{"compound": "BaSr2O3", "space_group": "Fddd", "method": "r2SCAN", "E_form [eV atom⁻¹]": -2.88}
{"compound": "CsCl-type ZnTi", "system": "double counting: fixed, bands: r2scan, kelvin: 600", "method": "r2SCAN+DMFT at 600 K with a fixed double counting, paramagnetic", "energy gap from paramagnetic DMFT [eV]": 0.0, "DFT+DMFT mass enhancement factor": 1.21, "electronic specific heat coefficient γ per formula unit from dynamical mean-field theory [mJ/(mol K²)]": 1.4, "DMFT local moment m_loc on long timescales [Bohr magnetons]": 0.13, "equal-time local moment from DMFT [Bohr magnetons]": 1.693}
{"compound": "zinc-blende CdS", "space_group": "F-43m", "method": "r2SCAN+rVV10", "bulk modulus B0 [GPa]": 63, "experiment": "CdS (wurtzite, P63mc): bulk modulus = 62.7 GPa"}
{"compound": "BaZrB2O6", "space_group": "R-3", "method": "r2SCAN+rVV10", "bulk modulus B0 [GPa]": 102}
{"compound": "TaB", "space_group": "Cmcm", "method": "PBEsol", "E_form [eV atom⁻¹]": -0.88}
{"compound": "HgGa4P4Se", "space_group": "R3m", "method": "HSE06", "calculated energy band gap [eV]": 1.64}
{"compound": "GaZn2LiSe4", "space_group": "I-42m", "method": "r2SCAN", "bulk modulus B0 [GPa]": 52}
{"compound": "Be2PN3", "space_group": "Cmc21", "method": "derived from r2SCAN and from AFQMC on cohesion (with the RPA's size correction)", "volumetric cohesive energy from auxiliary-field quantum Monte Carlo [eV/Å³]": 0.687}
{"compound": "Zn2AgBO4", "space_group": "I-42m", "method": "r2SCANh", "calculated energy band gap [eV]": 1.84}
{"compound": "Ag2CaS2", "space_group": "P-3m1", "method": "derived from r2SCAN and from AFQMC on cohesion (with the RPA's size correction)", "volumetric cohesive energy from auxiliary-field quantum Monte Carlo [eV/Å³]": 0.1786}
{"compound": "Pt2NiTa", "space_group": "I4/mmm", "system": "double counting: fixed, bands: r2scan, kelvin: 600", "method": "r2SCAN+DMFT at 600 K with a fixed double counting, paramagnetic", "energy gap from paramagnetic DMFT [eV]": 0.0, "DFT+DMFT mass enhancement factor": 1.15, "maximum persistent local magnetic moment along one axis in the paramagnetic state (DMFT) [Bohr magnetons]": 0.07, "largest equal-time local moment ⟨m_z²⟩^(1/2) from dynamical mean-field theory (DMFT) [Bohr magnetons]": 0.98}
{"compound": "YLi5O4", "space_group": "P2/m", "method": "r2SCAN", "G-modulus [GPa]": 66, "Young's modulus E [GPa]": 161}
{"compound": "Ti3NbAl2", "space_group": "P-3m1", "method": "linear response in PBEsol", "total EPC strength": 0.65}
{"compound": "CoTcHf2(2 1 1) surface", "space_group": "Fm-3m", "method": "r2SCAN", "work function [eV]": 3.65}
{"compound": "Cu2KS3", "space_group": "Cmcm", "method": "r2SCAN", "total magnetic moment per atom [μB/atom]": 0.00}
{"compound": "BaAlO(BO3)", "space_group": "P-6", "method": "r2SCAN+rVV10", "E_form [eV atom⁻¹]": -3.08}
{"compound": "Zn5TeSe4", "space_group": "I-4m2", "method": "HSE06", "calculated smallest valence-to-conduction band separation at the same k-point [eV]": 2.11, "calculated E_gap with SO coupling [eV]": 1.88}
{"compound": "GaSiO3", "space_group": "P21", "method": "r2SCAN", "bulk modulus B0 [GPa]": 23}
{"compound": "Nb7S8", "space_group": "P3m1", "method": "r2SCAN", "average volume per atom [Å³/atom]": 16.9}
{"compound": "Ca2LaO6As", "space_group": "Cmc21", "system": "no spin", "method": "r2SCAN", "average volume per atom [Å³/atom]": 14.7}
{"compound": "NiNb", "space_group": "R-3m", "method": "r2SCAN", "D_calc [g/cm³]": 8.98, "energy relative to the most stable decomposition products [meV/atom]": 11, "atomization energy per atom [eV atom⁻¹]": 5.75, "DOS at the Fermi level [per eV per atom]": 0.88}
{"compound": "sarcopside-type Ni3P2O8(1 0 0) surface", "space_group": "P21/c", "method": "r2SCAN+U", "E_vac − E_VBM [eV]": 8.12}
{"compound": "Fe4O5(1 3 0) surface", "space_group": "Cmcm", "method": "r2SCAN", "E_surf [J m⁻²]": 0.96}
{"compound": "AgHg2GaS4", "space_group": "I-42m", "system": "(001) surface", "method": "r2SCAN", "E_vac − E_VBM [eV]": 5.69}
{"compound": "Ti6Ba2O13", "space_group": "C2/m", "method": "r2SCAN", "D_calc [g/cm³]": 4.79, "energy relative to the most stable decomposition products [meV/atom]": -9, "atomization energy per atom [eV atom⁻¹]": 6.65}
{"compound": "As16S17(1 0 3) surface", "space_group": "P1", "method": "r2SCAN+rVV10", "E_surf [J m⁻²]": 0.16}
{"compound": "Si2BP(10-17) surface", "space_group": "R3m", "method": "r2SCAN", "E_surf [J m⁻²]": 1.17}
{"compound": "NiTiGe(1 1 2) surface", "space_group": "Pnma", "system": "no spin", "method": "r2SCAN", "E_surf [J m⁻²]": 2.04}
{"compound": "LiMnAlF6", "space_group": "P321", "method": "r2SCAN+rVV10", "average volume per atom [Å³/atom]": 10.6}
{"compound": "Ga4V2Dy(2 1 1) surface", "space_group": "I4/mmm", "method": "r2SCAN", "work function [eV]": 4.14}
{"compound": "stannite SnMnCu2S4", "method": "r2SCAN+U", "D_calc [g/cm³]": 4.31, "experiment": "density = 4.38 g/cm³ (tetragonal)"}
{"compound": "Al3NiZr2(11-23) surface", "space_group": "R-3m", "method": "r2SCAN", "E_surf [J m⁻²]": 1.92}